Simulation summary

rhombohedral AlBiO3; MS2 (remark: doubtful: it includes the strain energy of another functional's geometry); formation energy from the elements: -2.28 eV/atom
Zr2CaSrO6 [No. 123]; LDA (remark: doubtful: it includes the strain energy of another functional's geometry); formation energy from the elements: -3.72 eV/atom
LaZn3Si2 [P6/mmm]; PET-MAD-S 1.6 (machine-learned potential); formation energy from the elements: -0.21 eV/atom
ReTe2 [No. 194]; PET-OMat-S (machine-learned potential) (remark: doubtful: it includes the strain energy of another functional's geometry); formation energy from the elements: 0.17 eV/atom
SrNi2Ta2O9 [Cmc21]; PBE+U; formation energy from the elements: -2.46 eV/atom
SnSi5C6 [No. 156]; GGA-PBE (remark: doubtful: it includes the strain energy of another functional's geometry); formation energy from the elements: 0.00 eV/atom
ZnCaO2 [No. 115]; GGA-PBEsol; formation energy from the elements: -2.12 eV/atom
CsMgVF6 [Imma]; PBE+U; formation energy from the elements: -3.47 eV/atom